First-principles data

Task: estimate the WC result for monoclinic AlVMnB₂ (space group C2/m).
Answer: electronic density of states near the Fermi level (within about 0.4 eV) 0.512 states/eV per atom

Q: What does PBE give for a substitutional Sb impurity at the Se site (site 2 of 3) in trigonal MoTaSe₃Te (space group P3m1) (16.7% Sb)?
A: The electronic density of states near the Fermi level (within about 0.4 eV) is 0.375 states/eV per atom.

Task: estimate the PBE result for a neutral missing W atom in hexagonal WP (space group P6̄m2) (36-atom cell).
Answer: electronic density of states near the Fermi level (within about 0.4 eV) 0.403 states/eV per atom

Task: estimate the PBE+D3(BJ) result for Sb substituting for Se in Ta3NbS7Se (space group P3m1) (1 in 4) (remark: doubtful).
Answer: electronic density of states near the Fermi level (within about 0.4 eV) 0.625 states/eV per atom

Task: estimate the WC result for monoclinic Sn₄CuAu₃ (space group P2/m).
Answer: electronic density of states near the Fermi level (within about 0.4 eV) 0.343 states/eV per atom

Q: What does PBE give for TaNbN2 (space group P-6)?
A: The electronic density of states near the Fermi level (within about 0.4 eV) is 0.116 states/eV per atom.

Task: estimate the rev-vdW-DF2 result for a substitutional Sb impurity at the Se site (next to 3 Pt) in trigonal PtHfSe₄ (space group P3̄m1) (6.25% Sb).
Answer: electronic density of states near the Fermi level (within about 0.4 eV) 0.310 states/eV per atom

Q: What does LAK give for N substituting for O (next to 1 Hf and 2 Ir) in HfNbIr2O8 (space group C2/m) (12.5% N) (remark: doubtful: the average over energy may be far from the value at the Fermi level itself, and can even change the other way)?
A: The electronic density of states near the Fermi level (within about 0.4 eV) is 0.101 states/eV per atom.

Task: estimate the LDA result for a substitutional Zn impurity at the B site (site 3 of 5) in trigonal GaB₅P₃As₃ (space group P3m1) (1 in 15).
Answer: electronic density of states near the Fermi level (within about 0.4 eV) 0.062 states/eV per atom

Task: estimate the PBE result for monoclinic Mn₃P₂ (space group C2/m).
Answer: electronic density of states near the Fermi level (within about 0.4 eV) 0.895 states/eV per atom, spin polarisation of the electronic states near the Fermi level -11.47 % and largest single-site spin moment (m_max) 2.509 μ_B

Task: estimate the BLYP result for a substitutional K impurity at the Ba site in tetragonal Fe₂BaPAs (space group I4mm) (1 in 5).
Answer: electronic density of states near the Fermi level (within about 0.4 eV) 0.759 states/eV per atom

Task: estimate the PBEsol result for a neutral missing Pt atom in C1b PtMnSb (24-atom cell).
Answer: electronic density of states near the Fermi level (within about 0.4 eV) 0.344 states/eV per atom, spin polarisation of the electronic states near the Fermi level 49.08 %, net spin magnetic moment per cell 32.58 μ_B and largest single-site spin moment (m_max) 4.008 μ_B

Q: What does r2SCAN give for cubic Laves phase V₂Hf?
A: The electronic density of states near the Fermi level (within about 0.4 eV) is 2.164 states/eV per atom.

Task: estimate the PBEsol result for monoclinic Zr₇HfC₆N₂ (space group C2/m).
Answer: electronic density of states near the Fermi level (within about 0.4 eV) 0.197 states/eV per atom and enthalpy of mixing ΔH_mix from the C2/m end members HfZr₇N₈ and HfZr₇C₈ -40.79 meV per atom

Q: What does PBE give for a neutral missing Al atom (next to 6 Al and 6 Cu) in triclinic CuAl (space group P1̄) (30-atom cell)?
A: The electronic density of states near the Fermi level (within about 0.4 eV) is 0.239 states/eV per atom.

Q: What does PBE give for Al substituting for Co in CoNiGe2Si2 (space group R3m) (1 in 4)?
A: The electronic density of states near the Fermi level (within about 0.4 eV) is 0.346 states/eV per atom.

Task: estimate the r2SCAN result for a substitutional As impurity at the P site (next to 1 Mo, 4 Ta and 1 W) in orthorhombic MoWTa₂P₄ (space group Amm2) (1 in 12).
Answer: electronic density of states near the Fermi level (within about 0.4 eV) 0.323 states/eV per atom

Task: estimate the PBEsol result for a 2D sheet of W₂Nb₂S₄TeSe₃.
Answer: electronic density of states near the Fermi level (within about 0.4 eV) 0.504 states/eV per atom and enthalpy of mixing from the two-dimensional end members NbWS₂Se₂ and NbWS₂Te₂ of the same structure type 2.113 meV per atom

Q: What does PBEsol give for a neutral Al-on-V antisite in VAl (space group P-6m2) (36-atom cell)?
A: The electronic density of states near the Fermi level (within about 0.4 eV) is 0.794 states/eV per atom.

Q: What does WC give for rhombohedral Re₁₈SeN₅ (space group R3) (far pair)?
A: The electronic density of states near the Fermi level (within about 0.4 eV) is 0.433 states/eV per atom.

Q: What does LDA (VWN) give for the neutral Li interstitial in 1T-TiSe₂ (space group P3̄m1) (27-atom cell)?
A: The electronic density of states near the Fermi level (within about 0.4 eV) is 0.363 states/eV per atom.

Q: What does LDA give for monoclinic SnSiGe₂S₄Se₄ (space group Pm) (remark: doubtful)?
A: The electronic density of states near the Fermi level (within about 0.4 eV) is 0.158 states/eV per atom.

Q: What does GFN1-xTB (tight binding) give for NbWS3Se (space group Pmm2)?
A: The electronic density of states near the Fermi level (within about 0.4 eV) is 0.574 states/eV per atom.

Q: What does PBEsol give for a substitutional Ag impurity at the Li site in hexagonal Hg₃Li (space group P6₃/mmc) (under +1.2% of biaxial strain in the (0001) plane, 1 in 6)?
A: The electronic density of states near the Fermi level (within about 0.4 eV) is 0.276 states/eV per atom.